formula & case & functional & remark & shortest interatomic distance from Ru [Å] \\
\hline
an extra Ru atom in amorphous La2Si2O7 & charge 0, mean over cells' lowest sites & r2SCAN meta-GGA & this method missed its lab check; a learned potential made the glass & 2.02 \\